Calculated properties

According to r²SCAN shifted to the HSE06 gap, orthorhombic OsSi₂ (Cmce, no. 64) has a refractive index along the a axis at 589 nm of 4.46, a refractive index at 589 nm for light polarized along b of 4.55 and a refractive index n_c at 589 nm of 4.51. At the r²SCAN shifted to the HSE06 gap level, trigonal BiMgPaO₆ (P312, no. 149) shows a RI at 589 nm (polarization ⊥ c) of 2.19 and a refractive index n_c at 589 nm of 2.16. According to r²SCAN shifted to the HSE06 gap, Rb2XeF8 (Imm2) has a refractive index along the a axis at 589 nm of 1.72, a refractive index at 589 nm for light polarized along b of 1.74 and a refractive index n_c at 589 nm of 1.70. According to r²SCAN+rVV10 shifted to the HSE06 gap, monoclinic K₂CeAu₂Se₄ (C2/m, no. 12) has a refractive index at 589 nm normal to the ab plane of 2.89, a refractive index at 589 nm for light polarized along b of 3.25 and a refractive index along the a axis at 589 nm of 3.44. At the r²SCAN+rVV10 shifted to the HSE06 gap level, CoN2F2 (P-3m1) shows a RI at 589 nm (polarization ⊥ c) of 1.44 and a refractive index n_c at 589 nm of 1.52. At the r²SCAN+rVV10 shifted to the HSE06 gap level, C11H13ClN2O5S (P-1) shows a RI at 589 nm (51° from the c axis) of 1.60, a n(589 nm) at 43° from the a axis of 1.81 and a real part of the refractive index at 589 nm with the electric field 45° off the b axis of 1.89. According to r²SCAN+rVV10 shifted to the HSE06 gap, Rb3NaPu2Se6 (C2/m) has a RI at 589 nm (18° from the c axis) of 2.37, a real part of the refractive index at 589 nm with the electric field 20° off the b axis of 2.96 and a n(589 nm) at 15° from the a axis of 3.16. At the r²SCAN shifted to the HSE06 gap level, monoclinic Li₂ZrGeSe₄ (P2/m, no. 10) shows a refractive index at 589 nm nearly normal to the bc plane of 3.12, a refractive index at 589 nm for light polarized along b of 4.24 and a RI at 589 nm (3° from the c axis) of 6.05. At the r²SCAN shifted to the HSE06 gap level, Nd(SeO3)Cl (Pnma) shows a refractive index along the a axis at 589 nm of 1.94, a refractive index at 589 nm for light polarized along b of 1.97 and a refractive index n_c at 589 nm of 1.94. According to r²SCAN shifted to the HSE06 gap, monoclinic Li₂Be₂O₃ (C2/c, no. 15) has a refractive index at 589 nm for light polarized along b of 1.65, a RI at 589 nm (7° from the c axis) of 1.65 and a refractive index at 589 nm nearly normal to the bc plane of 1.67. According to r²SCAN shifted to the HSE06 gap, LuYV2O8 (I-4m2) has a RI at 589 nm (polarization ⊥ c) of 2.04 and a refractive index n_c at 589 nm of 2.22. According to r²SCAN+rVV10 shifted to the HSE06 gap, rhombohedral Na₃AuTe₂ (R-3c, no. 167) has a RI at 589 nm (polarization ⊥ c) of 2.23 and a refractive index n_c at 589 nm of 2.99. According to r²SCAN shifted to the HSE06 gap, monoclinic Ca₂Si₅N₈ (P2₁, no. 4) has a refractive index at 589 nm for light polarized along b of 2.04, a RI at 589 nm (29° from the c axis) of 2.05 and a n(589 nm) at 30° from the a axis of 2.05. At the r²SCAN shifted to the HSE06 gap level, rhombohedral CsIF₆ (R-3, no. 148) shows a RI at 589 nm (polarization ⊥ c) of 1.68 and a refractive index n_c at 589 nm of 1.69. According to r²SCAN shifted to the HSE06 gap, tetragonal Pd₂OCl₂ (I4₁/amd, no. 141) has a RI at 589 nm (polarization ⊥ c) of 2.42 and a refractive index n_c at 589 nm of 2.69. According to r²SCAN shifted to the HSE06 gap, monoclinic TlCoNbS₃ (P2₁/m, no. 11) has a n(589 nm) at 10° from the a axis of 3.26, a refractive index at 589 nm for light polarized along b of 3.74 and a n (λ = 589 nm, E nearly ⊥ ab) of 4.03. According to r²SCAN+rVV10 shifted to the HSE06 gap, triclinic C₂₀H₂₆Cl₄F₂N₈P₄ (P-1, no. 2) has a real part of the refractive index at 589 nm with the electric field 49° off the b axis of 1.66, a real part of the refractive index at 589 nm with the electric field 43° off the b axis of 1.79 and a RI at 589 nm (19° from the c axis) of 1.82. At the r²SCAN+rVV10 shifted to the HSE06 gap level, tetragonal Ba₂Ca₂Sb₂S (I4/mmm, no. 139) shows a RI at 589 nm (polarization ⊥ c) of 3.56 and a refractive index n_c at 589 nm of 3.46. At the r²SCAN+rVV10 shifted to the HSE06 gap level, monoclinic K₄AuHCl₂ (P2/m, no. 10) shows a n(589 nm) for E ⊥ bc of 1.76, a refractive index n_c at 589 nm of 1.80 and a refractive index at 589 nm for light polarized along b of 1.82. According to r²SCAN shifted to the HSE06 gap, K2MgZrMo4O16 (C2/m) has a refractive index at 589 nm for light polarized along b of 1.87, a refractive index n_c at 589 nm of 1.88 and a n(589 nm) for E ⊥ bc of 1.92. According to r²SCAN+rVV10 shifted to the HSE06 gap, orthorhombic RbAg₂Br₃ (Cmcm, no. 63) has a refractive index along the a axis at 589 nm of 1.93, a refractive index at 589 nm for light polarized along b of 1.97 and a refractive index n_c at 589 nm of 1.92. At the r²SCAN shifted to the HSE06 gap level, monoclinic K₂Ca₂OsO₆ (C2/m, no. 12) shows a refractive index at 589 nm for light polarized along b of 1.12, a n(589 nm) at 18° from the a axis of 1.82 and a RI at 589 nm (35° from the c axis) of 2.01. At the r²SCAN+U shifted to the HSE06 gap level, MnGa2WO8 (Cmmm) shows a refractive index along the a axis at 589 nm of 2.57, a refractive index at 589 nm for light polarized along b of 2.26 and a refractive index n_c at 589 nm of 2.57. At the r²SCAN shifted to the HSE06 gap level, monoclinic Na₃Mg₂NpS₆ (C2/m, no. 12) shows a refractive index at 589 nm normal to the ab plane of 2.32, a refractive index at 589 nm for light polarized along b of 2.55 and a refractive index along the a axis at 589 nm of 2.57. At the r²SCAN+rVV10 shifted to the HSE06 gap level, K2Ti2Se5 (C2/c) shows a n (λ = 589 nm, E nearly ⊥ ab) of 3.47, a refractive index at 589 nm for light polarized along b of 3.56 and a n(589 nm) at 8° from the a axis of 4.78. At the r²SCAN shifted to the HSE06 gap level, monoclinic BiOsSe (P2₁/c, no. 14) shows a refractive index at 589 nm for light polarized along b of 4.62, a n(589 nm) at 44° from the a axis of 4.70 and a RI at 589 nm (20° from the c axis) of 5.53. At the r²SCAN+rVV10 shifted to the HSE06 gap level, triclinic C₁₀H₁₀Br₄Cl₂N₂O₂U (P-1, no. 2) shows a n(589 nm) at 27° from the a axis of 1.68, a real part of the refractive index at 589 nm with the electric field 44° off the b axis of 1.85 and a real part of the refractive index at 589 nm with the electric field 47° off the b axis of 1.96. According to r²SCAN+rVV10 shifted to the HSE06 gap, triclinic C₁₅H₁₀Cl₂N₄O₂ (P-1, no. 2) has a real part of the refractive index at 589 nm with the electric field 40° off the b axis of 1.64, a n(589 nm) at 43° from the a axis of 1.98 and a RI at 589 nm (22° from the c axis) of 1.99. According to r²SCAN+rVV10 shifted to the HSE06 gap, monoclinic Rb₃ScPu₂S₆ (C2/m, no. 12) has a refractive index at 589 nm normal to the ab plane of 2.12, a refractive index along the a axis at 589 nm of 2.38 and a refractive index at 589 nm for light polarized along b of 2.42. According to r²SCAN+rVV10 shifted to the HSE06 gap, orthorhombic Ba₂ScAlSe₅ (Cmc2₁, no. 36) has a refractive index along the a axis at 589 nm of 2.61, a refractive index at 589 nm for light polarized along b of 2.55 and a refractive index n_c at 589 nm of 2.53. According to r²SCAN+rVV10 shifted to the HSE06 gap, Tl3ErSc2Se6 (C2/m) has a refractive index along the a axis at 589 nm of 3.15, a refractive index at 589 nm for light polarized along b of 3.16 and a refractive index at 589 nm normal to the ab plane of 3.39. At the r²SCAN+rVV10 shifted to the HSE06 gap level, BiAlSCl4 (I-4) shows a RI at 589 nm (polarization ⊥ c) of 2.12 and a refractive index n_c at 589 nm of 2.14.